Computed values

crystal, space group, system, method, mean density of states in a window of roughly ±0.2 eV centred on E_F [states/eV per atom]
Au5Ag(110), "C2/m, No. 12", film thickness 8.2 Å, DFT-PBEsol, 0.307